DFT results

r²SCAN on r²SCAN+rVV10 geometries run on clean Cu(111), C atom (bonded to 3 H and Si; one of 3 alike) of intact adsorbed SiMe3(OH), adsorbed at an areal density of 1.14/nm² finished: net Bader charge of the carbon atom in the ground state = -0.73 e, initial-state C 1s CLS range over like atoms (max − min) = 0.20 eV
HSE06-D3(BJ)//r²SCAN+rVV10 with a ωB97M-V cluster correction run on (111) surface of germanium with every outermost atom terminated by a single hydrogen atom, etch step (*Ge)SiF3 + HF(g) → *GeH + SiF4(g) (HF breaking the last Si-Ge back bond), in-plane cell area of 1.25 nm² (remark: r2SCAN+rVV10 missed its lab check on barriers) finished: ΔE‡ relative to the adsorbed reactants = 1.64 eV, transition-state energy minus the sum of the isolated reactant energies = 1.44 eV, reverse activation barrier with respect to the adsorbed final state = 2.69 eV
r²SCAN+rVV10 run on B2H6* on bixbyite In2O3(111) fluorinated with 3.4 bridging F per nm², molecular adsorbate, areal density 0.56 nm⁻² (remark: at best metastable, as a reacted form is lower in r2SCAN+rVV10) finished: surface distortion energy = 0.03 eV, ΔE_def of the adsorbate = 0.02 eV, adsorbate-surface interaction energy relative to the deformed fragments = -0.62 eV, nonlocal vdW term of the adsorption energy = -0.23 eV
ωB97M-V//ωB97X-D3(BJ) run on gas-phase reaction Hf(CH3)2Cp2 + Si(NH2)4 → Hf(CH3)2(NH2)Cp + Si(NH2)3(cyclo[CHCHCHCHCH]), second reactant: a molecular model of an amino group; surface modeled: silicon nitride (remark: another of the model's groups binds in the highest saddle, which may lie too low) finished: Eckart-barrier tunneling enhancement factor at the highest saddle point at 100 °C = 1, Eckart-barrier tunneling enhancement factor at the highest saddle point at 200 °C = 1, Eckart-barrier tunneling enhancement factor at the highest saddle point at 300 °C = 1, Eckart-barrier tunneling enhancement factor at the highest saddle point at 400 °C = 1
r²SCAN-D4//ωB97X-D3(BJ) run on gas-phase reaction Ti(CH3O)3Br + CH3OH → Ti(CH3O)4 + HBr (remark: the same calculation in ωB97M-V missed its lab check on transition metals' reaction enthalpies) finished: ΔrH(298 K) = 35.0 kJ mol⁻¹
r²SCAN molecular dynamics run on Si(111) with one Si-H bond per outermost atom, of which 0.9 per nm² are converted to Si-Br, recoil ejection of SiBr from the surface, single trajectory, recoil energy 18.78 eV, whole SiBr group kicked along the outward surface normal, 3 Si–Si bonds to the surface, group's Si atom 2.26 Å below the topmost atom, 1.15 nm² cell, 0 K finished: magnetization integrated over the atomic spheres of the SiBr at 9.09 fs = 0.00 μB, magnetization integrated over the atomic spheres of the SiBr at 18.56 fs = 0.00 μB, magnetization integrated over the atomic spheres of the SiBr at 28.31 fs = 0.00 μB, magnetization integrated over the atomic spheres of the SiBr at 38.43 fs = 0.22 μB, magnetization integrated over the atomic spheres of the SiBr at 50.73 fs = 0.14 μB, magnetization integrated over the atomic spheres of the SiBr at 61.79 fs = 0.16 μB
HSE06 ΔSCF on r²SCAN+rVV10 geometries run on Al2O3(0001) (α phase, clean surface), N atom (in C8H24N4Ta; bonded to 2 C and Ta, and to Al of the surface; one of 2 alike) of reacted Ta(NMe2)5 (split into C8H24N4Ta (on Al and O) and C2H6N (on Al)), adsorbed at an areal density of 0.73/nm² (remark: not checked against measurements; other products may be lower) finished: shift of the N 1s binding energy relative to N bonded to 2 C and Ta in gaseous Ta(NMe2)5, mean over 5 alike atoms = 1.48 eV
harmonic transition-state theory on RPBE//rev-vdW-DF2 run on the reaction AlH3(N(CH3)3)* → AlH2(N(CH3)3)* + H* on Al-terminated RuAl(100) precovered with 7.4 CO per nm², 1.07 nm² cell (remark: may be too fast, as any rise to the separated fragments isn't counted) finished: log₁₀ of the forward rate constant kf (s⁻¹) at 200 °C = 1.0, log₁₀ of the forward rate constant kf (s⁻¹) at 300 °C = 3.2, log₁₀ of the forward rate constant kf (s⁻¹) at 400 °C = 4.7, log10 of the reactive uptake coefficient at 300 °C, excluding site blocking by the layer = -8.1
PBEsol ΔSCF on r²SCAN+rVV10 geometries run on bare monoclinic HfO2(-111), Si atom (bonded to 4 F, and to O of the surface) of intact adsorbed SiF4, coverage 0.76 per nm² (remark: its lab check passed, but had no case like this; at best metastable, as a reacted form is lower) finished: Si 2p3/2 binding energy (referenced to the vacuum level of the adsorbate-free surface, calibrated to one measured line) = 108.62 eV
HSE06 on r²SCAN geometries run on amorphous Ga-Zn oxide (Ga:Zn = 1:1), Zn atom (bonded to 4 O and 1 H; to 4 O without the defect; 1.77 Å from the defect) at an O vacancy with one H 2.5 Å away (charge -1; as H on metal; the missing O was bonded to 1 Ga and 2 Zn; the metals nearest to the vacant site are Ga at 1.6 Å, Zn at 1.7 Å, Zn at 2.2 Å, Ga at 2.9 Å and Ga at 3.3 Å) (remark: such values missed their lab check; a learned potential made the glass; metals trap two of the electrons) finished: ⁶⁷Zn quadrupole coupling constant (C_Q) = 7.3 MHz
PBEsol (partly with r²SCAN force constants) + T-matrix and Boltzmann transport run on GaSb, vacancy on Ga's site, q = -3, without phonon-carrier scattering (remark: the same calculation in r2SCAN missed its lab check on dopants that give free carriers; the defect's scattering is probably a little low; from a small supercell, whose images affect the defect strongly; the host's gap nearly or wholly closes in this functional; a lower structure may have been missed; this charge state may not be the stable one) finished: lattice contribution to the thermal conductivity at 300 K with 1 × 10¹⁷ defects per cm³ = 29.8 W m⁻¹ K⁻¹, lattice thermal conductivity at 300 K for a defect concentration of 1 × 10¹⁸ cm⁻³ = 28.8 W m⁻¹ K⁻¹, phonon thermal conductivity at 300 K and a defect density of 1 × 10¹⁹ cm⁻³ = 22.6 W m⁻¹ K⁻¹, kph (300 K, defect conc. 1e20 cm⁻³) = 10.8 W m⁻¹ K⁻¹, phononic thermal conductivity at 300 K with 1 × 10²¹ defects per cubic centimetre = 3.66 W m⁻¹ K⁻¹
PBEsol ΔSCF on r²SCAN+rVV10 geometries run on bare Cu2O(111), surface Cu atom (bonded to O, and to O of the adsorbate; 0.6 Å below the adsorbate-free surface's top heavy atom) beside intact adsorbed EtOH, coverage 0.81 per nm² (remark: its lab check passed, but had no case like this; another termination may be more stable; the surface is metastable, as it has a lower form; includes a rearrangement of the slab; its calibration, in a metal, may not carry over; less sure for a transition metal in a compound) finished: Cu 2p3/2 binding energy (referenced to the vacuum level of the adsorbate-free surface, calibrated to one measured line) = 937.68 eV
HSE06 on r²SCAN+rVV10 geometries run on polar o-phase ZrO2 (Pca21, No. 29) with S at an anion-site fraction of 3.12%, unstressed, Zr32O62S2 simulation cell, polarization switching of 32 f.u. along the lowest unconstrained path identified finished: calculated VBM–CBM gap (at the transition state) = 3.82 eV
DFT-PBEsol run on RhAl [Pm-3m], randomly placed W atoms on Rh sites, defect-to-lattice-site ratio 6.1:100, corresponding to 12% of the rhodium positions finished: typical nearest-neighbour W–W separation = 3.15 Å, typical nearest-neighbor distance from W to Rh = 3.00 Å, typical nearest-neighbor distance from W to Al = 2.59 Å, typical nearest-neighbour Rh–Rh separation = 2.96 Å, typical nearest-neighbor distance from Rh to Al = 2.55 Å, typical nearest-neighbour Al–Al separation = 2.96 Å
DFT-HSE06 run on near-interface Ge vacancy in HfO2/Ge(001), 7.5 Å deep on the Ge side of interface 1, upper Ge(001)/HfO2, 4-fold Ge-bonded site, Fermi level at the valence-band maximum of Ge, relative to Ge (remark: one site in one model; not checked against measurements) finished: defect formation energy in charge state -3 = 4.10 eV
RPBE//rev-vdW-DF2 run on cyclo[C(CHCH3)CHCHCHCH] adsorbed on Ni-terminated δ-Ni2Si(100) (axes b < a < c) precovered with 15.3 Si per nm², 1.05 nm² cell (remark: the same calculation in rev-vdW-DF2 missed its lab check on clean surfaces) finished: energy of adsorption (negative = exothermic) = -0.68 eV, adsorption energy penalty vs. the clean surface (positive = weaker binding) = 0.44 eV
RPBE//rev-vdW-DF2 run on CH3O on acac-precovered Mo(110) (2.3 acac/nm²), 1.75 nm² cell, acac: acetylacetonate (remark: the same calculation in rev-vdW-DF2 missed its lab check on clean surfaces; the layer has a lower arrangement that the search missed; the clean surface's cell may differ in width) finished: adsorption energy penalty vs. the clean surface (positive = weaker binding) = 0.44 eV
r²SCAN+rVV10 run on (Be, Ge)-codoped GaN in the rocksalt structure (16.7% and 16.7% of cation sites, respectively), unstressed, disorder represented by a single Ga32Be8Ge8N48 quasirandom cell finished: effective coordination number of gallium = 5.6, average bond length lav of Ga = 2.086 Å, effective coordination number of germanium = 5.8, average bond length lav of Ge = 2.020 Å, effective coordination number of beryllium = 3.0, average bond length lav of Be = 1.705 Å
HSE06 ΔSCF on r²SCAN+rVV10 geometries run on amorphous InGaZnO4 with 6.9 OH groups/nm², Si atom (in C8H23N2Si; bonded to 2 H and 2 N, and to O of the surface) of reacted SiH2(NEt2)2 (turned into C8H23N2Si (with H from the slab, on Ga and O)), adsorbed at an areal density of 0.43/nm² (remark: its lab check passed, but had no case like this; one small patch, and a learned potential made the glass; the surface is metastable, as it has a lower form; other products may be lower) finished: Si 2p3/2 binding energy (referenced to the vacuum level of the adsorbate-free surface, calibrated to one measured line) = 106.20 eV
DFT-r2SCAN run on Ru [P6_3/mmc], Ti-F pair (Ti on Ru's site and F off-centre on a vacant Ru site), separated by 1.98 Å, their lattice sites by 2.65 Å, 2 host atoms adjacent to both, 2 Ru around F, 96-site supercell finished: shortest fluorine-ruthenium distance = 2.14 Å, off-center displacement of F = 0.87 Å
ωB97M-V/SMD//B3LYP-D4 run on acidic Ge–O hydrolysis (cluster: Ge(OH)-OGeOH, model for: GeO, etchant: aq. H3O⁺), explicit solvation by 3 further H2O, 1 mol dm⁻³ etchant, by an associative mechanism (remark: this method missed its lab check) finished: electronic energy of the reactant complex relative to the isolated reactants = -43.7 kJ mol⁻¹, electronic energy of transition state 1 (germanium–oxygen bond formation) referenced to the infinitely separated reactants = -42.9 kJ mol⁻¹, electronic energy of intermediate 1 (adduct) referenced to the infinitely separated reactants = -73.7 kJ mol⁻¹, Eel(TS2, H transfer) − Eel(separated reactants) = -56.3 kJ mol⁻¹, electronic energy of the second intermediate (adduct) relative to the isolated reactants = -80.2 kJ mol⁻¹, electronic energy of transition state 3, where the germanium–oxygen bond forms, relative to infinitely separated reactants = -48.0 kJ mol⁻¹
r²SCAN+rVV10 run on initially bare 4H-SiC(11-20), after adsorbing 11.2 HCl per nm², 1.07 nm² cell (remark: a rebuilt layer, which a real surface needn't reach) finished: mean Bader charge of added H bonded to 1 C = 0.06 e, r(H-C), average bond length for added H atoms bonded to 1 C = 1.090 Å
rev-vdW-DF2//r²SCAN+rVV10 run on clean Pt(111), reaction Et* → CH2=CH2* + H* (ligand's decomposition on a metal; following C2H6 → Et* + H), surface supercell of 1.07 nm² (remark: not checked against measurements; its electronic state is in doubt) finished: ΔE_rxn = -0.22 eV
PBEsol with a finer k-mesh on r²SCAN+rVV10 geometries run on T-phase (P4mm) KNbO3 (001) layer between two grounded Rh (001) contacts, 16 cation layers, NbO2-terminated bottom and KO-terminated top, fcc Rh strained to match the film, abrupt interfaces, single domain, polarization up after spontaneous reversal from down (remark: the same calculation in HSE06 missed its lab check; a band edge is near the Fermi level in r2SCAN+rVV10, so carriers may spill into the film) finished: φBn at the interface where P points from the electrode into the film = 0.08 eV, EC − EF at the interface that the polarisation points towards = 0.01 eV, φBp at the interface where P points from the electrode into the film = 1.47 eV, hole injection barrier at the electrode to which the polarization points = 1.54 eV
PBEsol ΔSCF on HSE06 geometries run on SiO2/Si3N4 interface, Si atom (bonded to 3 N at 1.67 to 1.70 Å and 1 Se at 2.72 Å; bonded to the added Se; 5.8 Å into the amorphous Si3N4 from the other interface) at an N dangling bond (backed by two Si) with Se in place of the N (charge +2; 5.3 Å into the amorphous Si3N4 from the interface) in a stack (remark: atoms' shifts narrowly missed their lab check; one small model of the interface; the frozen core made Si's shifts 12% too large in test molecules) finished: ΔEB(Si 2p) referenced to the average line position inside the a-Si3N4 layer without the defect = 1.69 eV, Si 2p binding energy shift due to initial-state effects, relative to the line averaged over the interior of the amorphous Si3N4 before the defect is introduced = 2.09 eV, ΔBE(Si 2p), final-state component, w.r.t. avg. BE inside defect-free a-Si3N4 = -0.40 eV
PBEsol ΔSCF on r²SCAN+rVV10 geometries run on α-cristobalite SiO2(101) with 4.9 single silanols per nm², Ni atom (in C3NiO3; bonded to 3 C, and to O of the surface) of the adsorbed product of the step Ni(CO)4 → Ni(CO)3* + CO, coverage 0.61 per nm² (remark: not checked against measurements; the product may have lower forms; less sure for a transition metal in a compound) finished: XPS chemical shift of Ni 2p3/2 vs. Ni bonded to 4 C in Ni(CO)4(g) = -1.65 eV
PBEsol ΔSCF on r²SCAN geometries run on amorphous HfO2 between W(110) electrodes with 6.2 more O per nm², O atom (bonded to 2 Hf at 2.10 to 2.25 Å and 2 W at 2.14 to 2.28 Å; 2.9 Å from the defect's centre; 1.7 Å into the amorphous HfO2 from the electrode's outer plane) at interstitial H (1.2 Å outside the electrode's outer plane) in a stack (remark: atoms' shifts narrowly missed their lab check; one small model of the interface; the stack has a lower, rebuilt form) finished: XPS binding-energy shift of O 1s from the same atom's defect-free value = -0.24 eV, O 1s initial-state shift referenced to the same atom without the defect = -0.43 eV, final-state contribution to the O 1s core-level shift relative to the same atom without the defect = 0.19 eV
DFT-r2SCAN run on monoclinic ZrO2 [P2_1/c], Ge-N pair (Ge_Zr–N_O), charge +4, at a 3-fold site of O, C1 symmetry, local vibrational mode: the highest of 2, mainly a stretch of O-N (remark: its lab check passed, but had no case like this) finished: Δω_harm (¹⁴N → ¹⁵N at the defect N) = -23.7 1/cm, change in harmonic vibrational frequency on ¹⁸O labelling of one ¹⁶O lying 1.29 Å from the N of the defect = -27.5 1/cm
r²SCAN+rVV10 on r²SCAN geometries run on bare W(110), one impact of a neutral 75 eV Ar atom, incident along the normal, aimed at a point 0.1 Å from the middle of the widest gap between the top atoms, on a line that passes 1.57 Å from W at the top and 1.73 Å from W at the top, slab at 0 K, at the moment of the greatest force on the projectile (remark: not checked against measurements; one trajectory, not a mean) finished: relative potential energy (reference: substrate at rest, projectile far from the surface) = 51.26 eV
ωB97X-D3(BJ) run on pre-reactive complex in the gas-phase reaction of TaF5 with CH3C(O)OH forming Ta(CH3C(O)O)F4 and HF, singlet state finished: S − S(separated reactants) at 298 K and 1 bar = -166.4 J/(mol K), total Hirshfeld charge of the reactant 1 fragment = -0.25 e
HSE06-D3(BJ)//r²SCAN+rVV10 run on fluorinated wurtzite ZnO(0001), with 5.6 bridging F per nm², etch step *ZnF2 + *O + HF(g) + H2O(g) → *ZnF2-F + *O-H + H2O(g), where F is shared with Zn and Zn (HF splitting its H-F bond over ZnF2 and O, with H2O as the proton's relay), cell area 1.08 nm² (remark: not checked against measurements; the polar slab has an unscreened field) finished: co-adsorption energy of both molecules before reaction (negative if bound) = -2.03 eV, ΔE_rxn (separated reactants → separated products, most favourable site found) = -0.83 eV
PBEsol on rescaled r²SCAN geometries run on added bromine atom in amorphous Ru50Ta50, averaged over structural models, ZPE neglected (remark: not checked against measurements; a site's energy may be too low, if the glass itself settled; a most stable site has a host atom moved to another place, and a lower one may have been missed; a learned potential made the glass) finished: solution energy per atom at the energetically most favourable site, relative to Br2(g) = 1.32 eV